Simulation summary

formula & case & theory & remark & reaction threshold energy from thermochemistry at 0 K [eV] \\
\hline
the gas-phase dissociative ionization e⁻ + N2O → NO + N⁺ + 2 e⁻ & parent molecule: nitrous oxide & B2GP-PLYP-D3(BJ)//ωB97X-D3(BJ) & this method's mean absolute error is over its lab check's limit & 19.45 \\
gas-phase dissociative ionization e⁻ + Ti(NHMe)4 → Ti(NHMe)3 + NHMe⁺ (rearranged) + 2 e⁻ & - & ωB97M-V//ωB97X-D3(BJ) & not checked against measurements & 9.30 \\
dissociative (e,2e) reaction of gas-phase FeCl2(CO)2 leading to neutral FeCl(CO)2 and the Cl⁺ ion & - & ωB97M-V//ωB97X-D3(BJ) & not checked against measurements; a ground state's spin is unsure & 16.46 \\
gas-phase dissociative electron attachment e⁻ + InH2(OSiMe3) → InH(OSiMe3) + H⁻ & - & ωB97M-V//ωB97X-D3(BJ) & not checked against measurements & 2.20 \\
gas-phase ion-pair formation e⁻ + AsMe → As⁻ + CH3⁺ + e⁻ & - & B2GP-PLYP-D3(BJ)//ωB97X-D3(BJ) & not checked against measurements & 11.37 \\
gas-phase dissociative electron attachment e⁻ + HfF2(NMe2) → HfF2 + NMe2⁻ & - & r2SCAN-D4//ωB97X-D3(BJ) & not checked against measurements; the spin-orbit correction may lower a closed shell slightly too much & 3.64 \\
gas-phase dissociative electron attachment e⁻ + Zr(OEt)2 → Zr(OEt)⁻ + OEt & - & PBE0-D3(BJ)//ωB97X-D3(BJ) & not checked against measurements; a ground state's spin is unsure; a structure keeps a stray imaginary mode & 4.33 \\
gas-phase dissociative electron attachment e⁻ + GaF3(PMe3) → GaF3⁻ + PMe3 & - & r2SCAN-D4//ωB97X-D3(BJ) & not checked against measurements & -0.16 \\